Calculated properties

| Crystal | Functional | Remark | Result |
|---|---|---|---|
| W(100) [Pm-3n]/NiGe(001) [Pnma] interface | r2SCAN+rVV10 | - | work of separation 3.93 J/m²; shortest distance across 2.49 Å; contact potential 0.643 eV |
| GaSb(110) [F-43m]/NaMgF3(001) [Pnma] interface | r2SCAN+rVV10 | - | work of separation 0.364 J/m²; shortest distance across 1.95 Å; interface dipole 0.657 eV |
| Mo2C(010) [Pbcn]/SrSb2O6(10-11) [P-31m] interface | r2SCAN+rVV10 | this method failed a lab check: work of separation | work of separation 2.77 J/m² |
| BaTiO3(100) [Amm2]/Ag2ZnSnS4(001) [I-42m] interface | r2SCAN+rVV10 | - | work of separation 0.817 J/m²; shortest distance across 2.49 Å |